DD-r2SCANH with spin-orbit coupling run on Rb2BaCeO4 (C2/m) finished: DD-r²SCANH Eg(min. direct) − Eg(fundamental) = 0.12 eV